Computed values

When Ru substituting for Al (Ru_{Al}) in wurtzite aluminum nitride [P63mc, #186] (charge +2, spin 1/2, about Cs symmetry, nucleus: Ru with 4 N at 1.86 to 1.96 Å, part of the defect and with the most spin) is calculated with HSE (remark: transition-metal guests' couplings missed their lab check; the orbital term is left out, and may be large), the one third of the trace of the ¹⁰¹Ru hyperfine tensor is 56.9 MHz and the axial component b of the ¹⁰¹Ru hyperfine tensor (A∥ = A_iso + 2b) is -29.9 MHz.